At the RPBE on r2SCAN+rVV10 geometries level, one W atom on free-standing monolayer 1H-MoS2 with a vacancy of one Mo and all its six S neighbours (remark: not checked against measurements; the empty opening is metastable; assumes that the spin changes freely; leaving the opening costs more; a lower state that displaces an atom of the sheet isn't counted) shows a through-sheet diffusion barrier from the deepest site of 0.73 eV.
According to HSE06+rVV10 on r2SCAN+rVV10 geometries, single W atom on freestanding 1T-PtSe2 monolayer with one Se vacancy in the top Se layer (remark: not checked against measurements; may not be converged; assumes that the spin changes freely; a lower state that displaces an atom of the sheet isn't counted) has a through-sheet diffusion barrier from the deepest site of 3.34 eV.
At the RPBE on r2SCAN+rVV10 geometries level, a lone Al atom on free-standing graphene with a 4-vacancy cluster comprising one C site and its three adjacent sites (remark: not checked against measurements; leaving the opening costs more; this method shows no barrier at that structure) shows a through-sheet diffusion barrier from the deepest site of -0.23 eV.
According to HSE06+rVV10 on r2SCAN+rVV10 geometries, a single Ga adatom on suspended graphene containing a triple vacancy (remark: not checked against measurements; the path didn't fully converge; leaving the opening costs more) has a through-sheet diffusion barrier from the deepest site of 2.24 eV.
According to rev-vdW-DF2 on r2SCAN+rVV10 geometries, one Zn atom on free-standing monolayer 1H-WSe2 with one Se vacancy in the upper face (remark: not checked against measurements) has a through-sheet diffusion barrier from the deepest site of 4.09 eV.
At the RPBE on r2SCAN+rVV10 geometries level, isolated W atom on substrate-free 1T-TiS2 single layer with a cross-layer S vacancy pair on nearest-neighbour top and bottom sites (remark: not checked against measurements; the empty opening is metastable; assumes that the spin changes freely; a lower state that displaces an atom of the sheet isn't counted) shows a through-sheet diffusion barrier from the deepest site of 1.91 eV.
At the HSE06+rVV10 on r2SCAN+rVV10 geometries level, one niobium atom on an unsupported GaS monolayer with one sulfur vacancy on the upper side (remark: not checked against measurements; the atom pulls one of the sheet's from its place; leaving the opening costs more) shows a through-sheet diffusion barrier from the deepest site of 3.15 eV.
At the RPBE on r2SCAN+rVV10 geometries level, a lone Ag atom on free-standing graphene with a 4-vacancy cluster comprising one C site and its three adjacent sites (remark: not checked against measurements; leaving the opening costs more; this method shows no barrier at that structure) shows a through-sheet diffusion barrier from the deepest site of -0.53 eV.